Simulation summary

| Crystal | System | Method | Remark | Result |
|---|---|---|---|---|
| Zn-for-S substitution in a freestanding 2H-phase MoS2 monolayer | - | dielectric-dependent range-separated hybrid r2SCAN | such values missed their lab check | transition level above valence band (+1/0) 0.71 eV; transition level below conduction band (+1/0) 2.04 eV; transition level relative to the vacuum level (+1/0) -5.95 eV; transition level above valence band (0/-1) 2.06 eV; transition level below conduction band (0/-1) 0.69 eV; transition level relative to the vacuum level (0/-1) -4.60 eV |
| zincblende gallium arsenide | pair made of an O-on-As substitution and an O-on-As substitution, charge +2, C2v symmetry, local vibrational mode: the 2nd highest of 6, shared by the defect's O and O | RPBE at r2SCAN's lattice | - | harmonic wavenumber (64-site cell, one k-point) 375 cm-1 |
| Si4O5N2 on a Si(001) substrate | Si dangling bond (backed by three Si, a centre of the Pb family) with added O near the interface, 0.9 Å deep in Si, measured from interface 1 | HISS | one site in one model; shallow levels aren't counted; a lower structure may be missing; the passivant also bonds to other atoms; its rebonding leaves an atom further out short of a bond | stable charge with the Fermi level at the VBM of Si 1 e; stable charge with the Fermi level at the CBM of Si -1 e |
| zincblende zinc sulfide | H interstitial, charge -1, C2v symmetry, local vibrational mode: the 3rd highest of 3, a bend or wag of H across its bonds to Zn and Zn | DFT-r2SCAN | - | isotope shift of the harmonic wavenumber (D in place of the defect's H) -231.2 cm-1; harmonic H/D wavenumber ratio (D in place of the defect's H) 1.386 |